Calculations on ScVB4 (space group Cmmm) with PBE yield a magnetization M of 0.0 μ_B/atom.
Calculations on rhombohedral C2 Lu1 Ta1 (space group R3̄m) with PBE yield a magnetization M of 0.0 μ_B/atom.
Calculations on beta-SrCN₂ with HSE06 yield a magnetization M of 0.0 μ_B/atom.
With r²SCAN+rVV10, we obtain for trigonal C18 Ca4 Ni3 (space group P3̄m1) (remark: the magnetic order is undecided) a magnetization M of 0.0 μ_B/atom.
Calculations on rhombohedral Co2 Cs2 O5 (space group R3̄m) with r²SCAN+U yield a magnetization M of 0.0 μ_B/atom.
Calculations on TiCr2H6 (space group Immm) with r2SCAN yield a magnetization M of 0.6 μ_B/atom.
Calculations on tetragonal SrSnO₃ with HSE06 yield a magnetization M of 0.0 μ_B/atom.
Calculations on monoclinic H2 O1 Si2 (space group Cm) with PBE yield a magnetization M of 0.0 μ_B/atom.